{"compound": "HfO2", "space_group": "Pca21", "system": "C on O's site next to a vacancy of O, charge +3, spin 1/2, on the O site with 3 Hf at a mean 2.10 Å and the O site with 4 Hf at a mean 2.18 Å, about C1 symmetry, nucleus: Hf with 6 O at 2.03 to 2.22 Å and 1 C at 2.32 Å, 2.32 Å from the atom with the most spin", "method": "r²SCAN on HSE06 geometries", "remark": "the electron may be partly the host's own; the isotropic part lacks core polarization", "isotropic ¹⁷⁷Hf hyperfine coupling a [MHz]": -13.6, "axial ¹⁷⁷Hf hyperfine coupling b (A∥ = a + 2b) [MHz]": 2.17}
{"compound": "alpha-quartz SiO2", "space_group": "P3221", "system": "F substitutional on O next to a vacant O site, net magnetization 0 μB (q = +3), 1 μB (q = +2), metastable geometry for q = +3", "method": "r²SCAN", "remark": "one charge is never the lowest (negative U); the pair isn't bound at some charges; an unsure charge correction; such values missed their lab check", "relaxation energy (charge +2, from the geometry of charge +3) [eV]": 3.12}